{"formula": "SrMgAl3", "sg": "I-4m2", "xc": "r2SCAN", "a-axis length [Å]": 4.475, "c-axis lattice parameter [Å]": 11.78, "density [g cm⁻³]": 2.716, "mean nearest-neighbour distance [Å]": 2.840}
{"formula": "AlTlP2", "sg": "I-42d", "xc": "PET-MAD-S 1.6 (machine-learned potential)", "remark": "without LO-TO splitting", "highest Γ-point phonon frequency [cm^-1]": 441}
{"formula": "AlCuMg", "sg": "Imma", "xc": "optB88-vdW", "electronic DOS in a window of about ±0.2 eV centered on the Fermi energy [states/eV per atom]": 0.249}
{"formula": "RbS2Y", "sg": "P63/mmc", "xc": "PBEsol", "remark": "without LO-TO splitting", "highest Γ-point phonon frequency [cm^-1]": 307}
{"formula": "Cd2MgS3", "sg": "P3m1", "case": "biaxial ε∥ = -3%, (0001) plane", "xc": "LDA", "V/N [Å³/atom]": 22.6}
{"formula": "CN4Si2", "sg": "Aea2", "case": "shear strain of +1.5% between the [001] and [100] directions", "xc": "r2SCAN", "lowest zone-center optical phonon frequency (negative if imaginary) [cm^-1]": 98.98, "average ε∞": 3.343, "directionally averaged long-wavelength refractive index": 1.829}
{"formula": "Ge2HfNb", "sg": "R-3m", "xc": "PBEsol", "bulk modulus B0 [GPa]": 140}
{"formula": "AgAs4Ba3Li3Sr", "sg": "Cm", "xc": "PBEsol", "remark": "doubtful", "average ε∞": 10.48, "directionally averaged long-wavelength refractive index": 3.237}
{"formula": "cobalt mononitride", "sg": "F-43m", "case": "at 9 gigapascals", "xc": "PBEsol+DMFT", "largest long-lived d-shell local moment in the paramagnetic state [μ_B]": 0.252, "largest instantaneous d-shell magnetic moment [μ_B]": 1.613, "mass enhancement m*/m": 1.413}
{"formula": "Al5MoTi2", "sg": "Pmmm", "xc": "PET-OMAD-S (machine-learned potential)", "polycrystalline shear modulus in the Voigt-Reuss-Hill approximation [GPa]": 77.51, "Hill-averaged Young's modulus [GPa]": 191.5, "Voigt-Reuss-Hill Poisson ratio ν_VRH": 0.235, "aggregate compressional wave velocity VP [km s⁻¹]": 7.100, "transverse elastic wave velocity in the polycrystal [km s⁻¹]": 4.176, "Debye temperature from elastic wave velocities [K]": 555.6}
{"formula": "GeSn", "sg": "P-6m2", "case": "-1.5% uniaxial strain parallel to [0001]", "xc": "r2SCAN", "V/N [Å³/atom]": 28.5}
{"formula": "In3Al2P4Sb", "sg": "R3m", "case": "+4.5% biaxial strain in the (0001) plane, other dimensions held", "xc": "PBEsol", "remark": "without LO-TO splitting", "highest Γ-point phonon frequency [cm^-1]": 402}